Relaxed structures from a DFT study of interstitial O near the interface of amorphous ZrO2 on amorphous Al2O3

They can include metastable forms and reference structures, such as a clean host or a free molecule. Learned potentials proposed many of the starting structures, and made any amorphous part.

A periodic cell (Al104O317Zr80, charge -1, net moment 1 μB), relaxed in HSE06:
501
Lattice="11 11 0 -11 11 0 0 0 23.5601" pbc="T T T"
Al 3.293 7.122 0.073
O 0.695 15.504 0.142
Al 3.27 18.135 0.086
O 0.7 4.5 0.154
Zr 0.023 6.539 0.186
Zr 0.016 17.553 0.155
Zr 1.089 9.453 0.391
Zr -6.388 13.245 0.436
Zr 4.609 13.24 0.434
Zr 1.095 20.464 0.391
O -1.401 3.079 0.529
O 3.741 5.397 0.541
O 7.127 7.234 0.512
O -3.892 7.252 0.525
O -1.406 14.079 0.511
O 2.279 11.141 0.574
O -8.72 11.15 0.585
O 3.719 16.413 0.552
Zr -2.899 12.797 0.807
Zr 8.109 12.794 0.808
Zr 8.052 8.886 1.03
Zr -6.537 9.985 1.042
Zr 4.457 9.977 1.021
O -0.917 8.256 1.077
Zr -2.957 8.902 1.072
O -0.907 19.27 1.053
O 1.657 7.549 1.265
O 1.649 18.555 1.253
O 4.369 7.746 1.423
O -6.637 7.762 1.426
O -2.448 10.946 1.41
O 8.552 10.94 1.424
O -3.58 4.979 1.625
O -3.589 15.964 1.607
O 0.839 1.939 1.681
O -4.706 9.799 1.739
O 6.294 9.773 1.701
O 0.842 12.937 1.675
Zr -5.67 5.767 1.9
Zr 5.326 5.761 1.915
O -6.657 12.061 1.995
O 4.333 12.057 1.989
O -6.02 14.658 2.019
O 4.981 14.666 2.003
O -0.763 5.836 2.126
O -0.777 16.843 2.1
Zr -0.025 3.8 2.192
Zr -0.019 14.807 2.157
O 0.744 9.79 2.384
O 0.742 20.797 2.379
O -4.057 12.633 2.572
O 6.945 12.627 2.582
O 3.306 9.85 2.667
O -7.696 9.859 2.684
Zr -8.945 11.579 2.768
Zr 2.058 11.572 2.762
O 1.59 4.322 3.08
Zr -0.357 8.018 3.083
O -2.521 8.945 3.121
O 8.477 8.925 3.1
O 1.579 15.294 3.098
Zr -0.35 19.024 3.068
Zr 2.973 7.907 3.222
Zr 2.977 18.914 3.236
Zr 7.386 10.768 3.332
Zr -2.742 5.308 3.447
O 3.917 6.117 3.377
O -4.363 6.679 3.395
O 6.64 6.668 3.391
Zr -3.615 10.791 3.397
Zr -2.738 16.326 3.415
O 3.919 17.122 3.368
O -1.543 14.569 3.543
O -1.539 3.553 3.596
Zr -5.839 13.388 3.612
Zr 5.149 13.391 3.61
O 1.271 7.044 3.903
O 1.275 18.028 3.874
O -7.727 12.591 4.105
O 3.27 12.577 4.112
O -1.983 11.668 4.235
O -4.062 14.927 4.242
O 8.947 11.617 4.327
O 6.942 14.923 4.254
O -1.614 6.939 4.392
O -1.603 17.928 4.382
O -4.904 9.597 4.479
O 6.135 9.639 4.495
O -10.043 11.707 4.463
O 0.963 11.699 4.463
Zr 2.631 4.981 4.615
Zr 2.641 15.985 4.6
O -6.608 14.915 4.721
O 4.394 14.928 4.707
Zr -3.533 7.95 4.877
Zr 7.468 7.953 4.892
O -0.037 19.928 4.941
O -0.073 8.927 4.967
Zr -2.657 13.474 5.015
O -7.522 8.41 5.107
O 3.5 8.423 5.082
O -4.536 12.454 5.121
Zr 8.305 13.444 5.09
O 6.354 12.556 5.162
Zr -0.61 10.79 5.542
O 1.757 3.395 5.606
Zr 10.41 10.78 5.554
O -3.475 5.984 5.723
O -2.461 9.558 5.716
O 1.824 14.388 5.658
O -3.472 16.986 5.743
O 8.617 9.41 5.773
Zr -8.68 12.413 5.961
Zr 2.303 12.388 5.96
Zr -5.176 15.766 6.017
Zr 5.823 15.769 6.01
Zr -0.092 7.143 6.109
Zr -0.099 18.11 6.079
O 1.615 5.922 6.192
Zr 4.761 9.443 6.176
Zr -6.22 9.452 6.151
O -0.769 16.085 6.236
O 1.613 16.922 6.171
O -0.952 1.915 6.311
O -0.784 5.183 6.307
O -6.857 11.419 6.291
O 4.111 11.411 6.316
O -0.981 12.892 6.27
O 4.177 5.919 6.513
O 4.174 16.934 6.471
O 6.467 8.349 6.648
O -3.243 3.489 6.724
O -4.502 8.321 6.651
O -3.245 14.433 6.697
O 1.268 10.848 6.776
O -9.71 10.866 6.774
Zr 0.748 4.102 7.23
O -6.105 14.258 7.203
O 4.884 14.293 7.216
Zr 0.766 15.117 7.223
O 7.747 11.855 7.337
Zr 5.707 12.426 7.414
O 1.129 19.104 7.445
Zr -2.473 5.237 7.547
O 1.118 8.086 7.475
Zr -5.261 12.403 7.455
Zr -2.456 16.188 7.529
Zr -3.189 9.692 7.593
Zr 7.787 9.754 7.576
O -1.075 10.453 7.609
O 9.927 10.451 7.604
O -3.224 11.792 7.642
Zr 2.877 6.888 7.744
O -1.576 7.281 7.691
Zr 2.885 17.903 7.691
O -1.421 18.101 7.688
O 1.739 2.366 7.861
O -5.177 10.347 7.926
O 1.6 13.307 7.912
O -4.548 5.295 7.992
O -7.218 8.734 7.963
O 3.775 8.742 7.976
O 5.82 10.394 7.968
O -4.533 16.245 7.991
Zr -1.439 12.585 8.248
Zr -1.541 1.581 8.262
O -0.961 3.713 8.417
O -0.951 14.699 8.418
Zr 0.761 20.878 8.447
Zr 0.764 9.879 8.474
O 1.572 16.448 8.548
O 1.57 5.412 8.569
O -6.978 11.972 8.889
O 3.995 12.004 8.918
Zr -5.884 15.214 9.042
Zr 5.143 15.222 9.059
O -4.829 13.405 9.226
O 6.179 13.392 9.221
O 8.209 8.813 9.284
O 0.13 0.881 9.401
O 4.132 6.046 9.458
O -2.623 9.245 9.492
Zr -6.663 10.027 9.549
O 0.014 11.725 9.525
O 4.11 17.065 9.465
O -2.364 5.56 9.586
Zr 4.344 10.053 9.579
O -2.377 16.515 9.576
O 3.223 3.637 9.829
O -8.786 10.402 9.809
O 2.211 10.413 9.824
O 8.633 10.936 9.785
Zr -8.713 12.752 9.751
Zr 2.295 12.796 9.788
O 3.253 14.656 9.779
Zr -1.514 7.441 9.93
Zr -1.47 18.351 9.891
O -2.079 2.274 10.132
O 0.068 8.715 10.051
O -2.037 13.152 10.12
O 0.027 19.788 10.071
O -5.214 8.495 10.194
O 5.778 8.545 10.206
O 2.303 7.379 10.263
O 2.276 18.411 10.31
Zr 2.153 5.314 10.519
Zr 2.145 16.34 10.492
O 0.868 14.705 10.646
Zr -1.364 15.016 10.623
O 0.768 3.756 10.702
Zr -1.376 4.08 10.654
O -5.134 10.949 10.679
O 5.862 10.957 10.758
O -0.359 6.107 11.123
Zr -6.507 7.266 11.116
Zr 4.527 7.284 11.088
Zr 7.43 9.684 11.104
Zr -5.359 12.884 11.114
Zr 5.661 12.892 11.142
O -5.358 15.04 11.069
O 5.674 15.047 11.076
O -0.297 17.019 11.091
Zr -3.699 9.607 11.203
Zr 10.184 11.791 11.293
O -7.259 12.566 11.438
O -7.327 9.106 11.455
O 3.656 9.099 11.46
Zr -0.777 11.835 11.468
O 3.737 12.633 11.468
O -2.539 7.848 11.607
Zr 1.574 8.92 11.568
O -2.437 18.904 11.591
Zr 1.566 19.969 11.577
O 1.33 1.424 11.675
O 1.321 12.431 11.745
O -2.741 11.314 11.933
O 8.323 11.361 12.138
O -2.708 15.448 12.137
O -2.687 4.453 12.208
O 3.27 5.929 12.208
O -4.802 6.541 12.227
O 6.238 6.578 12.17
O 3.265 16.91 12.211
Al -4.423 4.809 12.321
O -0.015 10.102 12.303
O -0.789 13.712 12.255
Al -4.421 15.847 12.259
O -0.815 2.512 12.358
Al 0.851 3.101 12.38
Al 0.911 14.167 12.37
O -0.075 21.207 12.352
Al -0.216 6.273 12.895
Al -8.254 12.209 12.882
Al 2.753 12.218 12.913
O -4.511 13.082 12.933
Al -0.199 17.272 12.864
O 1.157 7.437 13.023
O 6.486 13.137 12.968
O 1.148 18.467 12.995
Al -3.427 7.344 13.136
O 7.009 9.143 13.099
Al -3.392 18.405 13.076
O 0.618 4.733 13.226
O -4.025 9.093 13.17
O 0.713 15.78 13.219
O -8.871 10.457 13.366
O 2.125 10.478 13.428
O 2.223 2.89 13.515
Al -2.871 12.325 13.513
O 2.218 13.878 13.565
O -1.877 6.335 13.725
Al 8.149 12.288 13.657
O -1.861 17.315 13.671
Al 2.788 6.599 13.813
O -6.755 11.646 13.83
O 4.243 11.661 13.827
Al 2.763 17.585 13.813
O -1.158 11.743 13.852
O -4.354 15.64 14.02
O -4.338 4.622 14.088
O -7.427 8.177 14.136
O 3.56 8.203 14.148
Al 0.34 10.674 14.074
Al -2.569 15.561 14.133
Al 0.313 21.659 14.092
Al -2.549 4.548 14.184
Al -7.423 10.01 14.419
Al 3.604 10.029 14.441
Al -5.369 12.522 14.406
Al 5.608 12.558 14.408
O -2.339 13.819 14.434
O -2.297 2.805 14.512
O 9.601 11.458 14.471
O 4.422 5.897 14.648
O -3.96 11.452 14.711
O 4.405 16.861 14.679
Al 1.512 4.071 14.825
Al -4.143 9.682 14.843
Al 6.883 9.692 14.793
O 6.949 11.476 14.774
Al 1.523 15.075 14.849
O -4.212 7.334 14.923
O 6.809 7.376 14.878
O 0.856 1.218 14.999
O 0.849 12.186 15.116
Al -0.778 13.115 15.092
Al -0.766 2.125 15.234
O 1.974 5.809 15.236
Al -6.08 7.535 15.194
Al 4.933 7.569 15.178
Al -5.57 15.636 15.279
Al 5.427 15.623 15.336
O 1.959 16.821 15.253
O -5.82 9.499 15.431
O 5.204 9.492 15.416
O -0.186 9.637 15.406
O -0.001 20.534 15.374
O -0.164 3.856 15.531
O -5.766 13.843 15.528
O -0.173 14.825 15.487
O 5.226 13.825 15.601
O -2.772 9.179 15.842
O 8.29 9.212 15.771
O -7.966 10.775 15.938
O -2.56 5.212 16.003
O 3.096 10.816 15.967
O -2.568 16.183 15.955
Al -2.794 7.313 16.104
Al -2.786 18.384 16.078
O 2.374 3.167 16.152
Al -8.828 12.32 16.2
Al 2.191 12.34 16.236
O 2.383 14.189 16.183
Al 9.429 10.555 16.309
O -1.022 7.089 16.413
O -1.038 18.072 16.414
Al -1.682 10.421 16.549
O -1.395 12.219 16.494
Al -0.756 5.199 16.645
Al -0.782 16.179 16.608
Al 0.054 8.463 16.7
Al 0.043 19.447 16.718
O -1.131 1.36 16.768
O 4.319 7.36 16.835
O -6.657 7.375 16.857
Al 2.262 6.245 16.979
O -5.156 15.883 17.045
Al 2.226 17.23 16.999
O 5.859 15.896 17.088
Al -6.663 10.307 17.154
Al 4.345 10.325 17.201
O 1.626 7.918 17.341
Al -5.515 13.432 17.299
O -5.741 11.761 17.366
Al 5.52 13.415 17.368
O 1.614 18.888 17.37
Al -3.356 4.669 17.541
O -3.771 13.851 17.528
Al -3.369 15.66 17.489
O 0.694 16.475 17.538
O 0.721 5.512 17.556
O 5.282 11.748 17.556
O 7.263 13.865 17.57
O -3.657 18.168 17.647
O -3.642 7.163 17.694
O 8.013 11.039 17.714
Al -2.517 12.655 17.747
O -0.669 20.768 17.727
O -0.649 9.711 17.824
O -2.989 10.973 17.821
Al 8.548 12.685 17.813
Al 2.508 3.368 17.949
O -8.556 12.528 17.915
O 2.464 12.545 17.946
O 3.179 5.158 18.049
Al -5.382 7.642 18.011
Al 5.604 7.63 17.984
Al 2.517 14.384 17.975
O -1.441 15.362 18.111
O 3.174 16.177 18.074
O -1.421 4.404 18.156
O -5.457 9.372 18.19
O 5.542 9.351 18.176
O -8.026 10.062 18.387
O 2.96 10.068 18.399
Al 4.884 4.976 18.615
O -6.615 14.157 18.573
O 4.391 14.18 18.605
Al 4.882 15.997 18.641
Al 6.899 10.287 18.817
Al 2.12 8.652 18.884
Al -4.106 10.226 18.913
Al 2.113 19.66 18.881
O 1.147 3.535 19.142
Al 0.143 5.039 19.232
O 1.144 14.542 19.15
Al 0.115 16.039 19.221
O -3.415 16.122 19.23
O -3.405 5.126 19.281
O 5.283 6.582 19.336
O -1.906 13.053 19.32
O -1.892 2.093 19.398
O -5.713 6.6 19.369
Al -0.324 10.378 19.435
Al -8.352 11.498 19.43
Al 2.664 11.504 19.45
Al -3.006 17.971 19.421
Al -0.357 21.398 19.352
Al -3.008 6.959 19.481
O 7.662 8.88 19.643
O -1.282 17.834 19.649
O -1.285 6.869 19.704
O -3.359 8.838 19.72
O -10.17 11.621 19.741
Al -2.207 3.863 19.826
O 0.838 11.632 19.755
Al -2.225 14.836 19.766
O 0.618 19.985 19.786
O 0.665 8.982 19.851
O 1.115 6.238 20.177
O 3.029 7.918 20.176
O 1.098 17.23 20.17
O 2.996 18.932 20.193
O -4.337 11.418 20.276
O 6.681 11.429 20.265
Al 0.965 2.292 20.391
Al 0.977 13.305 20.4
O -5.696 15.438 20.441
O -8.278 12.992 20.453
O 2.728 12.999 20.475
O 5.316 15.449 20.47
Al 0.002 7.548 20.627
O -1.576 10.79 20.58
O 9.425 10.799 20.55
Al -7.06 14.213 20.571
Al 3.951 14.22 20.582
Al -0.016 18.552 20.584
Al -2.777 12.279 20.71
Al 8.222 12.293 20.74
O -0.782 15.22 20.741
O -0.752 4.251 20.77
O -7.286 10.629 20.756
O 3.72 10.632 20.759
Al 2.682 6.305 21.016
O -3.215 14.036 21.035
Al 2.661 17.311 21.015
O 7.81 14.066 21.107
O -3.767 17.995 21.122
Al -5.314 6.089 21.195
Al 5.707 6.089 21.151
O -3.768 6.96 21.194
Al 7.231 8.732 21.345
O 2.953 4.518 21.351
Al -3.787 8.694 21.426
Al -7.072 8.883 21.396
Al 3.945 8.88 21.384
Al -5.769 11.288 21.444
Al 5.248 11.285 21.432
O 2.954 15.528 21.352
O -5.974 13.228 21.595
O 5.038 13.232 21.602
O -5.372 9.368 21.708
O 5.642 9.374 21.683
Al -4.662 14.467 21.834
O 4.308 6.947 21.931
O -6.712 6.959 21.944
Al 6.338 14.478 21.867
O 0.422 2.399 22.105
O 0.421 13.401 22.105
O 0.058 8.051 22.334
Al -1.517 10.637 22.331
Al 9.506 10.622 22.292
O 0.037 19.048 22.293
O -2.582 12.019 22.486
O 8.436 11.999 22.499
Al -0.677 3.847 22.571
O -4.654 5.081 22.626
O -2.63 9.297 22.61
O 8.374 9.294 22.573
Al -0.684 14.845 22.552
O -4.611 16.082 22.56
O 1.936 6.339 22.671
O 1.923 17.345 22.667
O -1.611 5.493 22.979
O -1.609 16.487 22.953
Al 2.467 4.539 23.121
O -7.91 8.933 23.059
O 3.105 8.921 23.051
O 0.016 10.938 23.092
Al 2.465 15.545 23.121
O 0.023 21.936 23.08
O -5.949 11.357 23.224
O 5.052 11.352 23.214
O 2.738 13.774 23.449
Al 1.24 1.538 23.508
O 2.74 2.77 23.451
Al 1.237 12.531 23.505
O -4.457 13.71 23.501
O 6.547 13.694 23.518
Al -3.272 16.677 23.541
Al -3.277 5.696 23.555

A periodic cell (Al104O317Zr80, charge -2), relaxed in HSE06:
501
Lattice="11 11 0 -11 11 0 0 0 23.5601" pbc="T T T"
Al 3.273 7.152 0.105
O 0.719 15.495 0.099
O 0.715 4.516 0.163
Zr 0.025 6.559 0.172
Zr -0.022 17.5 0.239
Zr 1.162 20.493 0.221
Zr 1.095 9.457 0.39
Zr -6.357 13.208 0.383
Zr 4.645 13.22 0.422
O -1.403 3.074 0.536
O 6.894 7.191 0.482
O -3.911 7.266 0.465
O -8.65 11.161 0.487
O -1.378 14.035 0.509
O 3.858 16.355 0.521
O 3.747 5.446 0.555
O 2.308 11.114 0.586
Zr -2.896 12.762 0.722
Zr 8.136 12.739 0.809
O 8.767 10.818 0.938
O -0.919 8.275 1.048
Zr -2.961 8.905 1.043
Zr 7.874 8.876 1.04
Zr -6.564 9.992 1.067
Zr 4.437 10.001 1.087
O -1.299 18.949 1.103
O 1.642 7.565 1.269
O -2.448 10.907 1.328
O 1.257 18.709 1.397
O -6.699 7.716 1.484
O 4.35 7.798 1.464
O -3.62 15.95 1.515
O 0.896 1.988 1.619
O -3.588 5.011 1.611
O -4.737 9.771 1.733
O 0.859 12.879 1.655
O 6.279 9.901 1.804
Zr 5.385 5.83 1.863
O -6.032 14.62 1.938
Zr -5.652 5.703 1.983
O -6.705 12 1.956
O 4.312 12.042 1.994
O 4.995 14.619 2.05
O -0.861 16.529 1.988
O -0.77 5.867 2.112
O 0.559 21.049 2.14
Zr 0.039 3.844 2.174
Zr -0.039 14.702 2.192
O 0.706 9.834 2.372
O -4.116 12.58 2.367
O 6.961 12.514 2.51
O -7.83 9.796 2.701
Zr -8.952 11.626 2.711
O 3.279 9.846 2.753
Zr 2.041 11.564 2.789
Zr -0.357 19.361 2.873
O 1.615 15.293 3.047
O 1.617 4.357 3.117
Zr -0.371 8.082 3.063
O -2.541 8.923 3.096
O 8.459 9.087 3.103
Zr 3.004 7.902 3.321
Zr -2.682 16.297 3.278
O -4.261 17.706 3.308
Zr -2.695 5.369 3.412
O 3.968 6.112 3.394
O -4.378 6.676 3.396
Zr -3.66 10.787 3.368
O 3.881 17.062 3.419
Zr 2.987 18.878 3.361
Zr -5.814 13.348 3.5
O -1.488 3.656 3.576
Zr 5.191 13.286 3.578
O -1.501 14.544 3.64
Zr 7.336 10.771 3.657
O 1.238 7.136 3.925
O 1.157 18.32 3.896
O 9.106 11.829 4.042
O -1.953 11.677 4.092
O -7.712 12.584 4.062
O 3.274 12.572 4.13
O -4.066 14.837 4.126
O -1.553 17.894 4.096
O 6.964 14.921 4.188
O -1.605 6.966 4.382
O -5.003 9.466 4.426
O -10.012 11.765 4.424
O 5.988 9.468 4.466
O 0.956 11.731 4.486
Zr 2.707 15.745 4.599
Zr 2.75 4.94 4.661
O -6.558 14.81 4.73
Zr 7.618 7.944 4.848
O -4.496 12.174 4.769
O 4.464 14.771 4.753
O -0.252 20.13 4.793
Zr -3.552 7.962 4.881
O -0.136 8.972 4.973
O 6.527 12.395 5.022
Zr -2.733 13.387 4.954
Zr 8.373 13.525 4.957
O 3.457 8.314 5.226
O -7.573 8.266 5.317
O 8.215 10.036 5.55
Zr -0.643 10.839 5.513
Zr 10.355 10.948 5.452
O 1.799 3.386 5.629
O -3.476 16.867 5.606
O -3.449 5.982 5.681
O -2.558 9.679 5.666
O 1.681 14.338 5.679
Zr -0.087 18.201 5.729
Zr -8.624 12.424 5.942
O 1.593 16.885 5.933
Zr 2.348 12.373 6.018
Zr -5.095 15.581 5.993
Zr 5.908 15.684 5.997
O 1.633 5.908 6.146
Zr -0.055 7.143 6.052
O -1.005 1.942 6.248
Zr 4.84 9.378 6.19
Zr -6.17 9.515 6.17
O -0.749 5.18 6.286
O 4.186 11.372 6.324
O -6.811 11.476 6.284
O -1.171 12.874 6.266
O 4.195 16.812 6.401
O 4.162 5.798 6.476
O -1.932 18.86 6.473
O 6.543 8.211 6.612
O -3.873 13.973 6.56
O -3.217 3.493 6.651
O -4.496 8.336 6.668
O -9.687 10.892 6.735
O 1.264 10.881 6.788
O -0.845 16.522 6.755
Zr 0.78 4.118 7.233
O 5.011 14.237 7.238
O -6.302 14.268 7.32
Zr 0.755 15.233 7.288
Zr 2.88 18.013 7.278
O 0.991 19.099 7.274
O 1.135 8.082 7.433
Zr -2.433 5.244 7.528
O 9.922 10.433 7.494
Zr -5.208 12.516 7.535
Zr 2.92 6.866 7.639
Zr 7.923 9.628 7.565
Zr -3.181 9.723 7.602
O -1.065 10.426 7.586
Zr 5.734 12.35 7.576
Zr -2.728 17.235 7.555
O -1.56 7.262 7.671
O 7.747 11.827 7.658
O -3.221 11.764 7.831
O 1.672 2.348 7.888
O -4.495 5.307 7.945
O -7.249 8.75 7.932
O -5.196 10.375 7.893
O 1.75 13.333 7.91
O 3.807 8.682 7.999
O 5.891 10.252 7.959
O -4.507 16.265 7.965
Zr -1.507 1.605 8.225
Zr -1.39 12.565 8.309
O -0.959 3.712 8.393
O 1.802 16.563 8.422
Zr 0.754 20.878 8.365
Zr 0.77 9.85 8.461
O -0.666 14.493 8.515
O 1.597 5.436 8.552
O -2.742 18.942 8.755
O 4.05 11.94 8.906
O -6.945 12.024 8.963
Zr -5.951 15.272 9.041
Zr 5.238 15.253 9.089
O 6.19 13.402 9.307
O -4.816 13.508 9.264
O 0.047 0.781 9.38
O 4.12 6.105 9.434
O -1.979 16.643 9.377
O -2.623 9.209 9.482
Zr -6.663 10.055 9.546
O 0.048 11.695 9.54
O -2.354 5.533 9.585
Zr 4.366 9.989 9.569
O -8.785 10.423 9.734
O 3.363 14.634 9.699
O 4.304 17.054 9.68
O 2.235 10.386 9.807
Zr -8.738 12.752 9.771
Zr 2.363 12.797 9.768
O 3.184 3.662 9.873
Zr -1.509 7.419 9.92
O 0.066 8.704 10.039
O 8.75 10.241 9.986
O -2.101 2.204 10.081
O 0.152 19.736 10.052
O -5.222 8.539 10.232
O 5.82 8.536 10.247
O -2.01 13.168 10.154
Zr -1.436 18.498 10.233
O 2.265 7.377 10.354
Zr 2.383 16.371 10.412
Zr 2.072 5.329 10.538
Zr -1.285 15.077 10.55
O 2.383 18.436 10.489
O 0.727 3.704 10.683
Zr -1.404 4.002 10.652
O -5.097 10.999 10.655
O 5.808 10.992 10.739
O 1.005 14.858 10.676
O -0.319 6.078 11.099
Zr 4.499 7.267 11.105
Zr -5.423 12.922 11.102
O 5.721 15.038 11.122
O -5.431 15.089 11.089
Zr -6.483 7.349 11.246
Zr -3.673 9.642 11.189
Zr 10.054 11.639 11.242
Zr 5.702 12.919 11.225
Zr 7.32 9.762 11.261
O -0.388 17.063 11.266
O 3.672 9.093 11.468
O -7.306 9.253 11.481
Zr -0.754 11.91 11.479
O -7.307 12.568 11.465
O 3.767 12.688 11.478
O -2.508 7.859 11.608
Zr 1.571 8.935 11.566
Zr 1.617 19.993 11.609
O 1.28 1.353 11.656
O 1.357 12.491 11.719
O -2.545 18.977 11.739
O -2.717 11.328 11.934
O -2.725 15.504 12.03
O -2.676 4.448 12.228
O 3.254 5.908 12.217
O 6.195 6.596 12.218
O 8.181 11.45 12.169
O -0.715 13.809 12.215
Al -4.426 15.863 12.239
O -0.882 2.433 12.304
O -4.773 6.556 12.268
O -0.004 10.136 12.287
O 3.28 16.851 12.259
Al 0.78 3.026 12.359
Al -4.41 4.827 12.363
Al 0.981 14.258 12.368
O -0.141 21.146 12.384
Al -0.217 6.256 12.878
Al -8.306 12.181 12.888
Al 2.767 12.25 12.906
O -4.542 13.08 12.914
O 1.146 7.429 13.038
Al -0.174 17.282 12.998
Al -3.395 7.37 13.133
O 6.47 13.198 13.066
O 1.164 18.489 13.081
O 0.57 4.689 13.204
O -4.019 9.109 13.152
O 6.925 9.169 13.246
Al -3.495 18.419 13.197
O 0.729 15.797 13.332
O -8.911 10.429 13.388
O 2.13 10.507 13.419
O 2.16 2.852 13.496
Al -2.887 12.343 13.489
O 2.243 13.892 13.592
O -1.868 6.344 13.724
Al 8.132 12.34 13.707
O -1.884 17.323 13.738
Al 2.77 6.6 13.812
O -6.797 11.645 13.849
O 4.257 11.659 13.825
O -1.137 11.8 13.809
Al 2.751 17.562 13.829
O -4.347 15.65 14.002
O -4.323 4.64 14.126
O -7.377 8.159 14.063
Al 0.343 10.703 14.052
Al -2.571 15.59 14.13
Al 0.253 21.637 14.111
Al -2.534 4.565 14.196
O 3.547 8.213 14.164
Al -7.429 9.995 14.412
Al 3.588 10.043 14.445
Al -5.392 12.517 14.393
O -2.329 13.85 14.383
O -2.279 2.83 14.547
O 9.569 11.461 14.47
Al 5.583 12.576 14.463
O 4.405 5.901 14.652
O -3.965 11.463 14.692
O 4.408 16.856 14.701
Al 1.498 4.042 14.802
Al -4.146 9.69 14.826
O 6.771 7.321 14.947
O -4.201 7.351 14.914
Al 6.855 9.759 14.908
O 6.938 11.527 14.856
Al 1.524 15.082 14.892
O 0.838 1.188 14.998
O 0.842 12.202 15.122
Al -0.776 13.143 15.073
O 1.955 5.784 15.221
Al -6.065 7.531 15.179
Al 4.904 7.565 15.203
Al -0.763 2.11 15.251
Al -5.568 15.646 15.262
O 1.969 16.834 15.307
O -5.822 9.498 15.41
O -0.19 9.655 15.372
Al 5.429 15.625 15.358
O -0.156 3.842 15.547
O 5.172 9.502 15.48
O -5.765 13.856 15.499
O -0.174 14.825 15.544
O -0.06 20.559 15.455
O 5.205 13.839 15.644
O -2.766 9.189 15.813
O 8.257 9.196 15.835
O -8.002 10.715 15.945
O -2.55 5.226 16.005
O 3.081 10.835 15.966
O -2.577 16.177 15.979
O 2.368 3.129 16.13
Al -2.781 7.321 16.085
Al -2.799 18.356 16.111
Al -8.844 12.28 16.195
Al 2.178 12.351 16.247
O 2.382 14.195 16.21
O -1.012 7.102 16.392
Al 9.424 10.532 16.38
O -1.426 12.228 16.447
Al -1.682 10.431 16.516
O -1.049 18.069 16.455
Al -0.755 5.197 16.64
Al 0.061 8.478 16.665
Al -0.787 16.175 16.65
O -1.124 1.336 16.777
O -6.653 7.401 16.844
Al 0.016 19.449 16.793
O 4.291 7.346 16.853
Al 2.244 6.236 16.965
O -5.176 15.874 17.039
Al 2.213 17.242 17.04
O 5.87 15.911 17.098
Al -6.681 10.286 17.151
Al 4.338 10.313 17.193
O 1.627 7.923 17.31
O -5.778 11.761 17.287
Al -5.537 13.43 17.269
Al 5.522 13.4 17.396
O 1.598 18.898 17.42
Al -3.35 4.667 17.538
O -3.791 13.847 17.524
Al -3.398 15.662 17.5
O 0.701 5.529 17.562
O 5.284 11.731 17.554
O 7.268 13.858 17.595
O 0.68 16.503 17.596
O -3.626 7.177 17.672
O 8.006 11.041 17.726
Al -2.531 12.653 17.716
O -3.676 18.131 17.669
O -0.638 9.733 17.787
O -2.998 10.971 17.784
Al 8.565 12.683 17.823
O -0.699 20.746 17.825
Al 2.479 3.343 17.93
O -8.604 12.501 17.911
O 3.15 5.133 18.02
Al -5.367 7.643 17.988
Al 5.586 7.609 17.997
O 2.455 12.543 17.957
Al 2.527 14.381 17.997
O -1.434 4.377 18.138
O -1.442 15.358 18.133
O 3.172 16.19 18.102
O 5.528 9.332 18.179
O -5.452 9.375 18.184
O -8.028 10.049 18.416
O 2.958 10.07 18.393
O -6.652 14.129 18.538
Al 4.842 4.949 18.595
O 4.384 14.175 18.595
Al 4.881 15.996 18.643
Al 6.88 10.276 18.811
Al 2.124 8.647 18.861
Al -4.083 10.206 18.891
Al 2.089 19.666 18.931
O 1.117 3.537 19.124
Al 0.122 5.058 19.238
O 1.156 14.556 19.168
O -3.417 16.11 19.241
O -3.395 5.138 19.271
O -5.689 6.608 19.349
O 5.237 6.551 19.329
O -1.883 13.027 19.278
Al 0.109 16.042 19.271
O -1.822 2.05 19.398
Al -2.968 6.957 19.442
Al -0.311 10.381 19.403
Al -8.39 11.493 19.436
Al -3.005 17.952 19.431
Al 2.664 11.504 19.456
Al -0.412 21.372 19.48
O 7.659 8.865 19.616
O -1.241 6.829 19.651
O -3.305 8.832 19.678
Al -2.223 14.809 19.747
O -1.283 17.827 19.7
Al -2.21 3.838 19.802
O 0.66 8.974 19.812
O -10.201 11.603 19.763
O 0.842 11.632 19.758
O 0.612 19.97 19.87
O 1.127 6.228 20.184
O 3.016 7.927 20.169
O -4.332 11.406 20.234
O 6.66 11.417 20.24
O 2.988 18.907 20.223
O 1.061 17.209 20.298
Al 0.913 2.291 20.369
O -8.321 12.992 20.442
Al 0.974 13.307 20.404
O -5.722 15.403 20.396
O 5.288 15.449 20.44
O -1.569 10.763 20.54
O 2.73 13.008 20.476
Al 0.016 7.544 20.603
Al -7.096 14.201 20.567
Al 3.942 14.231 20.609
O 9.392 10.759 20.7
Al 8.234 12.247 20.708
Al -2.764 12.252 20.657
O -0.788 15.169 20.741
Al -0.046 18.551 20.676
O -0.779 4.248 20.77
O -7.302 10.627 20.769
O 3.697 10.64 20.768
Al 2.688 6.315 21.025
O -3.243 13.991 20.962
O 7.743 14.027 20.98
Al -5.239 6.065 21.128
Al 5.677 6.069 21.122
Al 2.647 17.306 21.073
O -3.799 17.983 21.104
O -3.713 6.962 21.151
Al 7.207 8.723 21.311
O 2.959 4.53 21.355
Al -3.747 8.689 21.383
Al -7.034 8.888 21.357
Al 3.928 8.878 21.386
Al -5.755 11.271 21.417
Al 5.246 11.264 21.43
O 2.947 15.537 21.394
O -5.339 9.359 21.612
O 5.622 9.374 21.637
O -5.998 13.193 21.56
O 5.027 13.236 21.63
Al -4.676 14.442 21.765
O -6.62 6.945 21.908
O 4.298 6.95 21.918
Al 6.362 14.443 21.867
O 0.431 2.436 22.095
O 0.443 13.386 22.11
O 0.052 8.052 22.304
Al -1.489 10.616 22.295
O -2.551 12.002 22.419
O 0.063 19.06 22.387
O -4.585 5.066 22.546
O 8.347 12.099 22.453
O -4.63 16.049 22.489
Al -0.677 3.85 22.582
O 8.285 9.22 22.578
O -2.611 9.286 22.574
Al 9.357 10.659 22.57
Al -0.671 14.836 22.56
O 1.937 6.353 22.677
O 2.029 17.402 22.799
O -1.639 16.474 22.903
O -1.602 5.496 22.981
O 0.047 10.929 23.05
O -10.928 10.958 22.985
Al 2.493 4.56 23.129
O -7.817 8.891 23.061
O 3.101 8.923 23.055
O -5.9 11.298 23.206
O 5.058 11.329 23.222
Al 2.491 15.537 23.163
Al 1.268 1.542 23.448
O 2.782 2.788 23.416
O -4.449 13.686 23.411
Al -3.278 5.707 23.533
Al 1.27 12.51 23.491
O 6.568 13.715 23.534
O 2.767 13.762 23.469
Al -3.313 16.709 23.46
Al 3.541 18.076 23.541
